DFT results

* NbFeBa2O6 in Fm-3m, cubic: PBE+U a-axis length 8.193 Å
* ZnO, -0.8% [1-100] uniaxial strain: PBE a-axis length 3.263 Å, length of lattice vector c 5.304 Å, D_calc 5.495 g/cm^3, nearest-neighbor distance averaged over all atoms 1.997 Å, minimum distance from Zn to its nearest neighbors 1.997 Å, maximum first-shell Zn–neighbour separation r_max 2.005 Å [experiment: unstrained ZnO (hexagonal, P63mc): density = 5606 kg/m³ (293 K); unstrained ZnO (wurtzite, P63mc): a = 3.25 Å (bulk)]
* ordered Cd0.5Zn0.5Se0.5Te0.5 in R3m, rhombohedral: PBEsol a-axis length 3.949 Å, length of lattice vector c 20.03 Å, D_calc 7.080 g/cm^3, nearest-neighbor distance averaged over all atoms 2.754 Å
* ordered MoS0.25Se1.25Te0.5 in Pm, monoclinic: PBE+D3(BJ) a-axis length 5.740 Å, lattice parameter b 3.315 Å, length of lattice vector c 12.90 Å, D_calc 7.213 g/cm^3, nearest-neighbor distance averaged over all atoms 2.529 Å, β (conventional cell) 90.01 deg
* Nb2O5 in Pmmn, orthorhombic: PBEsol a-axis length 3.817 Å, lattice parameter b 12.90 Å, length of lattice vector c 3.943 Å, D_calc 4.547 g/cm^3, nearest-neighbor distance averaged over all atoms 1.862 Å, smallest separation between any niobium atom and another atom 1.791 Å [experiment: Nb2O5 (phase not stated): density = 4.47 g/cm³ (theoretical (fully dense))]
* WMoS2Se2 in P-3m1, -0.5% uniaxial strain along [1-100]: r2SCAN+D3(BJ) a-axis length 3.222 Å, length of lattice vector c 25.44 Å, D_calc 7.265 g/cm^3, nearest-neighbor distance averaged over all atoms 2.443 Å, minimum distance from Mo to its nearest neighbors 2.403 Å, maximum first-shell Mo–neighbour separation r_max 2.519 Å
* FeLiNa3O3 in Cc, monoclinic: PBE+U a-axis length 10.68 Å, lattice parameter b 5.650 Å, length of lattice vector c 8.385 Å, β (conventional cell) 116.7 deg
* brownmillerite AlMnSr2O5: PBE+U a-axis length 16.08 Å, lattice parameter b 5.424 Å, length of lattice vector c 5.431 Å